Computed values

Formula  Space group  System  Method  Ag's acceptor level above the valence-band top [eV]  Defect's deepest level, from the nearer band edge [eV]
cadmium silicon phosphide  Pna21, orthorhombic  Ag incorporated on the Cd sublattice (AgCd)  r2SCAN+rVV10, against HSE06's band edges  0.11  0.11